DFT results

rev-vdW-DF2 gives an ordered monolayer of the aminosilane C10H12F5NSi (O-H* + R-SiMe2(NMe2) → O-SiMe2R* + HNMe2, R = pentafluorophenyl) on OH-terminated 4H-SiC(0001), one OH per outermost Si atom (1-molecule cell, 2.44 molecules/nm²) (remark: this kind of calculation missed its lab check; on the hexagonally stacked one of this polytype's two terraces; such changes were mostly too negative; the uncoated slab has two close forms, which differ in work function) a ΔWF upon coating (vacuum-level offset, band bending not included) of 0.79 eV. ωB97M-V//ωB97X-D3(BJ) predicts that gaseous PtCpMe3 (name: (cyclopentadienyl)trimethylplatinum) has a C 2p character of the excess-electron orbital in the rearranged anion of 50 %, a Pt 5d character of the excess-electron orbital in the rearranged anion of 38 %, a C 2s character of the excess-electron orbital in the rearranged anion of 5 % and an excess-electron orbital RMS radius, rearranged anion of 2.0 Å. optB88-vdW//rev-vdW-DF2 predicts that H loss from NH₂* to form NH* and H* on the Si-terminated (112) facet of tetragonal-phase MoSi₂ already carrying 16.9 Si adatoms per nm² (1.24 nm² surface supercell) (remark: the same calculation in rev-vdW-DF2 missed its lab check on clean surfaces' barriers; the surface itself rearranges; the layer rearranges into a lower form than its reference; the layer has a lower arrangement that the search missed; counts from the reactant's rearranged layer) has an activation barrier relative to the adsorbed reactant of 1.26 eV. r2SCAN+rVV10 on r2SCAN geometries predicts that interstitial Rh in amorphous GeS₂ (EF = E_CBM − Eg/2) (remark: not checked against measurements; a learned potential made the glass; no lower charge was tried; the guest binds to a flaw of the glass in some cells) has a lowest-energy charge state of -1 e. r2SCAN+rVV10 gives the reaction Si-CH3 + H2S → Si-SH + CH4 of one molecule with one Si-CH3 bond in porous organosilicate glass (SiCOH) with a CH3:Si ratio of 2:3 (Si₂₇C₁₈O₄₅H₅₄ model) (at one 1.84 Å bond picked as typical, with the attacked Si bonded to O at 1.62, O at 1.62, O at 1.64 and C at 1.84 Å, and the leaving C to H at 1.09, H at 1.09, H at 1.10 and Si at 1.84 Å at angles of 111°, 111° and 111° to the bond, with the molecule beside it, before it reacts) (remark: the glass is a bond-switching model) an interatomic distance from the attacked Si center to the leaving-group C of 1.84 Å, a distance between the attacked Si and the S of the molecule of 4.29 Å, a separation of the migrating hydrogen from the molecule-derived sulfur of 1.35 Å and a distance d(C–H) between the leaving and transferred atoms of 3.32 Å. HISS gives a Ge3≡Ge• dangling bond near the SiO₂/Ge(001) interface (1.1 Å into the Ge from interface 2, total charge 0, reaction: Ge• + HF → Ge-F + H) (remark: one path at one site in one model; a route with other bond changes is lower; not checked against measurements) a saddle-point energy relative to the neutral dangling bond and HF at infinite separation of 2.12 eV. RPBE//rev-vdW-DF2 gives Co(CH2CHCH2)(CO)3 adsorbed on Co/Si-terminated CoSi(100) precovered with 15.4 H per nm² (1.56 nm² cell) (remark: the same calculation in rev-vdW-DF2 missed its lab check on clean surfaces; an adsorbed state may be short-lived) an E_ads (negative if bound) of 1.11 eV and a change in adsorbate binding energy from the clean surface (positive = weakened, negative = strengthened) of 1.28 eV. TASK on r2SCAN geometries gives GaP (F-43m) with Se on 6.25% of the P sites (1.5×10²¹ cm⁻³) (periodic array of neutral dopants, at the undoped r2SCAN lattice, no spin-orbit coupling) (remark: not checked against measurements) an rms electron–defect scattering matrix element of the dopant multiplied by supercell volume Ω, for q = 1.15 Å⁻¹ at 0.03 eV from the conduction band edge of 100 eV Å³. HISS gives a vacant O site next to N replacing O in baddeleyite-type hafnium(IV) oxide (at O sites with 4 Hf neighbors (average 2.20 Å) and 3 Hf neighbors (average 2.08 Å), spin moment 0 μB in the +1 charge state and 1 μB in the 0 charge state) (remark: the host also self-traps holes; such barriers missed their lab check, and real ones can be far lower) a Marcus hole-capture barrier, q = 0 of 2.33 eV. HISS predicts that a Si vacancy near the interface of SiO₂ on the polar faces of 4H-SiC (model 3) (Si-face (0001) 4H-SiC/SiO₂ interface 1, 0.6 Å into the 4H-SiC, 3C+1O coordination) (remark: one site in one model; includes a wider rearrangement of the stack; the same calculation in HSE06 missed its lab check) has an effective correlation energy U for defect charge q = -2 of 0.95 eV and an effective correlation energy U for defect charge q = -3 of 0.69 eV. transition-state theory with Eckart tunneling on r2SCAN-D4//ωB97X-D3(BJ) gives the gas-phase ligand exchange PtH(CH3)2Cp + BH3 → PtH2(CH3)Cp + BH2CH3 (remark: not checked against measurements; a lower saddle may exist) a log10 k at 100 °C (high-pressure limit, k in cm³ molecule⁻¹ s⁻¹) of -21.0, a log10 k at 200 °C (high-pressure limit, k in cm³ molecule⁻¹ s⁻¹) of -19.4, a log10 k at 300 °C (high-pressure limit, k in cm³ molecule⁻¹ s⁻¹) of -18.4 and a log10 k at 400 °C (high-pressure limit, k in cm³ molecule⁻¹ s⁻¹) of -17.7. optB88-vdW on rev-vdW-DF2 geometries predicts that an ordered monolayer of the carboxylic acid C13H26O2 (R-COOH → RCOO* + ½ H2, R = dodecyl) on clean (110) facet of NiAl (2-molecule cell, 3.46 molecules/nm²) (remark: not checked against measurements) has an energy change per molecule on reaction of the gas with the uncoated surface (negative if energy is released) of -2.96 eV. LAK on r2SCAN geometries gives an O atom (bonded to 1 In and 2 Ga; 2.43 Å from the defect) at an O vacancy with two H 3.9 and 4.1 Å away (charge 0; as two H on metals; the missing O was bonded to 3 Ga; the metals nearest to the vacant site are Ga at 2.1 Å, Ga at 2.1 Å, Ga at 2.8 Å, Ga at 2.9 Å and Ga at 2.9 Å) in amorphous In-Ga oxide (In:Ga = 1:5) (remark: such values missed their lab check; a learned potential made the glass; includes a lasting rearrangement of the glass) a nuclear quadrupole coupling constant C_Q of ¹⁷O of 5.92 MHz. r²SCAN predicts that O replacing N next to N on the B site in h-boron nitride (space group P6₃/mmc) (at the measured lattice, charge +1, atom: B with 1 O at 1.38 Å and 2 N at 1.43 to 1.46 Å, 1.4 Å from the defect) has a ground-state Bader charge of B of 2.27 e and a change in B Bader charge relative to the perfect crystal of 0.05 e. r2SCAN+rVV10 predicts that the band of the C-C stretch of CH bonded to two C and Ru (mixed with the bend of CH bonded to two C and Ru; scissor of CH2 bonded to two C; the higher in wavenumber of 2 such; one mode per cell) at the reacting site after the step Ru(chd)(CO)3 → Ru(chd)(CO)2* + CO (chd = 1,3-cyclohexadiene) on hydroxylated α-cristobalite SiO₂(101) (single silanols, 4.9 OH/nm²) (1.6 nm² supercell) (remark: such values missed their lab check in r2SCAN+rVV10; the product may have lower forms) has a harmonic frequency of 1469 1/cm. r2SCAN+rVV10//rev-vdW-DF2 gives the reaction Ru(dmbd)(CO)3* → Ru(CH3C(CH2)C(CH2)CH2)(CO)3* + H* on Al-terminated RuAl(100) precovered with 16.1 H per nm² (1.61 nm² cell, dmbd: 2,3-dimethylbutadiene) (remark: the same calculation in rev-vdW-DF2 missed its lab check on clean surfaces' barriers) an activation barrier relative to the adsorbed reactant of 1.09 eV, an ETS − E(gas-phase reactant) of -1.71 eV and an ETS(covered) − ETS(clean), both relative to the gas phase of -1.24 eV.